Formula & Space group & Theory & Cell volume per atom [Å^3/atom] \\
\hline
Ca2LaInO & P4/mmm & LDA & 22.9 \\